First-principles data

formula; system; theory; remark; last normal stress before it first gives way [GPa]
Σ5 (210)[001] symmetric tilt grain boundary in fcc Ir; normal tensile loading at 0 K, zero lateral strain, bicrystal of 30 sites, 3.9 Å minimum width, 13 Å GB spacing, cutoff 450 eV; r²SCAN; not checked against measurements; 26.1